Simulation summary

Ba3SbF4 in P4/mmm, tetragonal | HSE06 under pressure (with r²SCAN+rVV10's cells and pressures) | least direct HSE06 gap's slope with the logarithm of the volume: -1.31 eV